Simulation summary

## Nb4Pd5 in I4/mmm, neutral Pd vacancy (next to 6 Nb and 6 Pd), 27-atom cell
OFR2 results
electronic density of states near the Fermi level (within about 0.4 eV): 0.841 states/eV per atom

## monoclinic InNaSeTe in #9, neutral V_Se defect, 32-site supercell, all Δμ = 0 relative to the elemental phases
r²SCAN results
ΔEf: 2.1 eV

## tetragonal Ge2Sn in #119, (100) slab, H-capped slab of thickness 4.2 Å
HSE12+SOC results
remark: doubtful: this k-mesh is coarse for a metal
VBM depth below vacuum: 5.3 eV

## RbZnP in P-6m2, Se substituting for P, 1 in 12
HSE06 results
remark: doubtful: it includes the strain energy of another functional's geometry
substitution energy E_sub: -0.1 eV

## monoclinic Ca2LaO6Sb in #14, (001) slab, 4.1 Å slab
HISS+SOC results
VBM depth below vacuum: 5.2 eV

## tetragonal Cd2GeSe4 in #82, neutral O_i defect, supercell of 35 atoms
HSE06 results
computed widest DOS gap near the Fermi level EF: 1.936 eV
computed E_gap (HOMO-LUMO): 1.936 eV

## tetragonal GaNSc2Zr in #123
r²SCAN results
electronic density of states near the Fermi level (within about 0.4 eV): 0.490 states/eV per atom

## MgCd3STe3 in P3m1, (11-20) surface, 4.5 Å film
r²SCAN results
E_vac − E_CBM: 3.0 eV